First-principles data

formula & symmetry & system & functional & work function [eV] \\
\hline
YPdGa2 & Cmcm & (010) surface, ending in Pd over 2 Ga & r2SCAN meta-GGA & 4.39 \\